DFT results

According to DFT (r2SCAN), tetragonal GaCuHfGe (space group P4/nmm, No. 129) has a heat of formation of -0.38 eV per atom.
At the DFT (r2SCAN) level, monoclinic In3Bi2O8 (space group C2/m, No. 12) shows a ρλ along the worst axis of 60.2 ×10⁻¹⁶ Ω m² and a current spin polarization of -43 %.
At the hybrid DFT (HSE06) level, rhombohedral BaPdP2O8 (space group R-3, No. 148) shows a calculated bandgap energy of 3.27 eV.
According to r²SCAN+U, RbNa2CeF6 (space group R3) has a saturation magnetisation μ_0M_s of 0.070 T.
According to DFT (r2SCAN), Sc2Ni (space group C2/m) has a shortest Sc–Ni bond length of 2.59 Å.
According to r²SCAN+rVV10, monoclinic CaSr2Ba3Te6 (space group C2/m, No. 12) has a hole mass mh at 25 degrees from [10−1] of 0.63 mₑ, a hole effective mass along the b axis of 0.68 mₑ and a hole mass mh at 17 degrees from [101] of 0.69 mₑ.
According to DFT (r2SCAN), rhombohedral Al4Y3LaO12 (space group R32, No. 155) has an average QTAIM charge of La of 2.13 e, an average QTAIM charge of Y of 2.24 e, an average QTAIM charge of Al of 2.59 e and an average QTAIM charge of O of -1.60 e.
At the DFT (r2SCAN) level, monoclinic Ru2Cs2OF10 (space group P2/c, No. 13) shows a number of electrons in occupied 2p states per F atom of 5.5 and a barycentre of the filled part of the F 2p band referenced to the valence band edge Ev of -2.96 eV.
According to DFT (r2SCAN), monoclinic VCr2Se4 (space group C2/m, No. 12) has a stiffness coefficient c46 of 6.6 GPa.
At the DFT (r2SCAN) level, hexagonal In3IrRhTi3 (space group P-6, No. 174) (remark: metallic, and in good metals electrons carry most of the heat) shows a ratio of bulk modulus to shear modulus of 2.06, a P-wave velocity VP of 5.04 km s⁻¹, a transverse wave speed cT of 2.74 km s⁻¹, a Debye velocity of 3.05 km s⁻¹, a Debye temperature θD of 349 K and a minimal lattice thermal conductivity (k_min) of 0.86 W/m·K.
According to DFT (r2SCAN), monoclinic Ti2RhTe4 (space group C2/m, No. 12) has a stiffness coefficient c44 of 47.5 GPa, a stiffness coefficient c55 of 41.0 GPa, a stiffness coefficient c66 of 37.3 GPa, a stiffness coefficient c15 of -9.2 GPa, a stiffness coefficient c25 of 11.8 GPa and a stiffness coefficient c35 of 20.4 GPa.
At the DFT (r2SCAN) level, cubic Fe2TaZr (space group Fm-3m, No. 225) shows a heat of formation of -0.01 eV per atom.
According to DFT (r2SCAN), orthorhombic Pt5FeMg2 (space group Pbam, No. 55) has a stiffness coefficient c11 of 309 GPa, a stiffness coefficient c12 of 98.4 GPa, a stiffness coefficient c13 of 155 GPa, a stiffness coefficient c22 of 301 GPa, a stiffness coefficient c23 of 160 GPa and a stiffness coefficient c33 of 245 GPa.
At the DFT (r2SCAN) level, orthorhombic Ga9Cu2Ca3 (space group Immm, No. 71) shows a heat of formation of -0.43 eV per atom.
At the hybrid DFT (HSE06) level, monoclinic WCuCa2O6 (space group P21/c, No. 14) shows a calculated bandgap energy of 2.87 eV.
At the DFT (r2SCAN) level, orthorhombic Pd8Ba2As (space group Amm2, No. 38) shows a stiffness coefficient c44 of 38.1 GPa, a stiffness coefficient c55 of 48.4 GPa and a stiffness coefficient c66 of 24.9 GPa.